Simulation summary

Task: estimate the r2SCAN result for Y5Co2Sb in Fmmm (remark: metallic, and in good metals electrons carry most of the heat).
Answer: K/μ 2.19, speed of sound (longitudinal) 4.14 km s⁻¹, transverse sound velocity 2.20 km s⁻¹, mean sound speed 2.46 km s⁻¹, T_Debye 251 K and κ_min 0.56 W m-1 K-1

Q: What does r2SCAN give for tetragonal VW2Ru9 in P4/mmm?
A: The volume is 14 Å^3/atom.

Task: estimate the r2SCAN shifted to the HSE06 gap result for triclinic Rb2NaNpF6 in P-1.
Answer: refractive index in the long-wavelength limit 1.49, high-frequency relative permittivity 2.21, optical constant n at 589 nm 1.50, static electronic birefringence 0.032, optical birefringence at 589 nm 0.040 and photon energy at which the direct absorption coefficient reaches 1 μm⁻¹ 4.42 eV

Task: estimate the r2SCAN result for tetragonal RhAuAl2 in P4/mmm.
Answer: principal EFG component V_zz at the Rh site 2.79 ×10²¹ V/m², Rh-site field-gradient asymmetry parameter 0.00, principal EFG component V_zz at the Al site 0.30 ×10²¹ V/m², Al-site field-gradient asymmetry parameter 0.00, Al NQCC (absolute value) 1.07 MHz and position of the highest-frequency peak in the aluminum NQR spectrum 0.320 MHz

Task: estimate the r2SCAN result for tetragonal RuRh3Zn2 in P4/mmm.
Answer: compression modulus 224 GPa

Task: estimate the r2SCAN result for cubic MgZr7 in Fm-3m.
Answer: bare plasma frequency ω_pl 3.84 eV, Fermi-surface rms average of v_F 2.77 ×10⁵ m/s and ρ_0 × λ 10.2 ×10⁻¹⁶ Ω m²

Task: estimate the r2SCAN result for CuZn3W4O16 in P2.
Answer: unsigned on-site spin magnetic moment (Cu, w/ SOC) 0.71 Bohr magnetons and total m_s (with SOC) 1.00 μB per formula unit

Task: estimate the r2SCAN result for cubic Sc2Pd in Fd-3m.
Answer: volume 20 Å^3/atom

Q: What does r2SCAN give for tetragonal ordered Hf0.5Zr0.5PdCuAl in P-4m2?
A: The abs. cross section per particle volume (small sphere in water, 400–700 nm) is 17 μm²/μm³ and the abs. cross section per particle volume (small sphere in water, 700–1350 nm) is 5.4 μm²/μm³.

Task: estimate the r2SCAN shifted to the HSE06 gap result for Na4PrPu3S8 in R-3m.
Answer: ordinary-ray index of refraction at a wavelength of 589 nm 2.59 and n_c(589 nm) 2.19

Q: What does r2SCAN+rVV10 give for rhombohedral K4NaPa3S8 in R-3m?
A: The unsigned on-site spin magnetic moment (Pa, w/ SOC) is 0.95 Bohr magnetons and the total m_s (with SOC) is 3.75 μB per formula unit.

Task: estimate the r2SCAN+rVV10 result for orthorhombic C5H9N2O8Sm in C2221.
Answer: average Bader volume per N atom 17.8 Å³, average Bader volume per H atom 4.7 Å³, average Bader volume per Sm atom 14.7 Å³, average Bader volume per C atom 6.5 Å³ and average Bader volume per O atom 15.8 Å³